Computed values

compound	space group	system	observed	method	remark	calculated E_g [eV]
KNbSe3	Amm2	-	-	PBEsol+DMFT	-	0.00
BAlNP	Pmc2_1	-	-	hybrid DFT (HSE06)	-	0.00
Ag3NiCu2Sn2	Amm2	-	-	HISS	-	0.00
ordered Sn0.5Si0.5O2	Cmmm	biaxially strained by +3% in the (010) plane	-	DD-RSH-CAM	-	4.56
Fe9Ge	C2/m	at 20 gigapascals	-	PBEsol+DMFT	-	0.00
ordered SnS0.4Te0.6	Cm	biaxially strained by +2% in the (001) plane	-	vdW-DF2	doubtful: it relaxed to a cell whose proportions differ from the given one's by over 8%	0.62
Zr3Al3Si2C4	P-3m1	lattice fixed to that of Ti3Al3Si2C4	-	mBEEF	-	0.00
wurtzite cadmium oxide	-	+4.5% (10-10) biaxial strain, out-of-plane dimension fixed	unstrained CdO (Fm-3m): optical gap = 2.5 eV	DFT (r2SCAN)	doubtful: the gap is so narrow that the bands may be crossed or inverted	0.12
Rb2YBiTe4	P2/m	-	-	vdW-DF-C09	-	1.54
Ga2S5	I4/m	-	-	rSCAN	-	2.31
Sc2InAlN4	R-3m	biaxially strained by -1.5% in the (0001) plane	-	DFT (PBEsol)	-	1.27
Ag2SnSSe2	Cmc2_1	-	-	TPSS	doubtful: the gap is so narrow that the bands may be crossed or inverted	0.06
Ca4HgO5	I4/m	-	-	DFT (r2SCAN)	-	1.56
In5P3S3	Pmm2	-	-	hybrid DFT (HSE06)	-	1.52
antifluorite dimagnesium carbide	-	-	-	hybrid DFT (HSE06)	-	1.39
Rb2Li2CaZnSe4	C222	[010]–[001] shear strain: +3.38%	-	DFT (PBEsol)	-	2.06